formula	symmetry	case	functional	remark	result
scheelite-type VScO4	-	Al incorporated on the vanadium sublattice (Al_V), 1 in 8	MS0	-	cell spin magnetic moment 2 Bohr magnetons; maximum atom-resolved spin moment 0.336 Bohr magnetons
Al4MgO7	C2/c	neutral native Al interstitial (Al_i), 48-atom cell	PBEsol	-	cell spin magnetic moment 1 Bohr magnetons; maximum atom-resolved spin moment 0.092 Bohr magnetons
Cu3Au-type Pt3V	-	Y incorporated on the vanadium sublattice (Y_V), 1 in 8	r2SCAN	doubtful	cell spin magnetic moment 8.628 Bohr magnetons
FePS	P21/c	Si incorporated on the P sublattice (Si_P), 25% Si	PBEsol	doubtful: the moment doesn't fit the electron count, so bands are partly filled on this k-mesh	cell spin magnetic moment 0.572 Bohr magnetons; maximum atom-resolved spin moment 0.187 Bohr magnetons
MgBeSi2P4	I-4	Sb substituting for Si (site 2 of 2), 1 in 10	r2SCAN	-	cell spin magnetic moment 0.998 Bohr magnetons; maximum atom-resolved spin moment 0.086 Bohr magnetons
Al7As4Sb3	Imm2	neutral missing Al atom (V_Al) (site 1 of 4), 28-atom cell	PBEsol	doubtful	cell spin magnetic moment 0.218 Bohr magnetons; maximum atom-resolved spin moment 0.040 Bohr magnetons
CoK2CsO2	I4/mmm	neutral missing Cs atom (V_Cs), 30-atom cell	r2SCAN	-	cell spin magnetic moment 11 Bohr magnetons; maximum atom-resolved spin moment 1.884 Bohr magnetons
Na3BrI2	Immm	neutral missing Na atom (V_Na) (site 2 of 2), 30-atom cell	PBEsol	doubtful	cell spin magnetic moment 0.484 Bohr magnetons; maximum atom-resolved spin moment 0.062 Bohr magnetons